Computed values

crystal, case, functional, remark, initial-state Ga 1s core-level shift (CLS) from the mean Ga binding energy in the defect-free film [eV], "initial-state contribution to the Ga 1s binding energy shift, referenced to the same atom with no defect present [eV]"
Ga-Zn-O in the amorphous phase (Ga:Zn at. ratio 5:1), "Ga atom (with a share of the trapped electrons; neighbours O at 1.84, 1.97 and 1.98 Å; nearest metal Ga at 2.41 Å; 3.88 Å from the defect) at interstitial H (charge -1; as a hydroxyl; nearest metals Ga at 2.4 Å, Ga at 2.6 Å, Ga at 2.7 Å, Zn at 3.0 Å and Ga at 3.2 Å)", r²SCAN, "not checked against measurements; a learned potential made the glass; metals trap two of the electrons; without the cell's charged background, about 0.2 eV higher per unit of positive charge; with the core hole its sign may differ", -0.08, -0.32